Crystal & Space group & Functional & Result \\
\hline
CaZnOSe & P6$_{3}$mc & HSE06 & average volume per atom 18.9 Å^3/atom \\
Pb4MgS3Se2 & I4mm & PBEsol & electron band mass 0.25 mₑ \\